Simulation summary

| Formula | Space group | System | Method | Result |
|---|---|---|---|---|
| Zn2SeS | P-4m2 | (100) surface | r2SCAN | E_surf 0.47 J/m2 |
| caesium trifluoromethoxide | P2_1/c, No. 14 | - | r2SCAN | calculated density 3.32 g/cm^3; energy above the convex hull of competing phases -23 meV atom⁻¹; cohesive energy per atom 4.45 eV/atom |